Sb on N's site in wurtzite AlN in P63mc (charge -1, spin 1/2, about Cs symmetry, nucleus: Al with 4 N at 1.86 to 1.93 Å and 1 Al at 2.63 Å, 2.63 Å from the atom with the most spin, mean of 2 alike) was studied in HSE06 (remark: the isotropic part lacks core polarization), where its isotropic hyperfine parameter a for ²⁷Al equals 8.91 MHz and its b(²⁷Al) = (A$_∥$ − A$_{iso}$)/2 equals 8.65 MHz.

Within r2SCAN on HSE06 geometries, the complex formed by O-site C and Al-site Ga in sapphire (Al$_2$O$_3$) (charge -1, spin 1/2, about C1 symmetry, nucleus: Al with 5 O at 1.88 to 2.05 Å and 1 C at 1.89 Å, 1.89 Å from the atom with the most spin) (remark: the isotropic part lacks core polarization) is found to have an isotropic hyperfine parameter a for ²⁷Al of -25.2 MHz and a b(²⁷Al) = (A$_∥$ − A$_{iso}$)/2 of 2.78 MHz.